Crystal, Case, Functional, Remark, Result
"one F atom on free-standing monolayer h-BN with a 21.8° tilt boundary of pentagons and heptagons, with N-N bonds", "the relaxed defect's two sides differ, and one is called the upper, at the transition state for passing through", HSE06-D3(BJ) on r2SCAN+rVV10 geometries, bonds of the sheet break open; the gap may be that of the cell's other boundary, theoretical gap between the highest occupied and lowest unoccupied states at Γ for a sheet supercell of 96 atoms 3.54 eV
one He atom on free-standing monolayer h-BN with a divacancy, in its physisorption well, r2SCAN+rVV10, -, theoretical gap between the highest occupied and lowest unoccupied states at Γ for a sheet supercell of 70 atoms 2.36 eV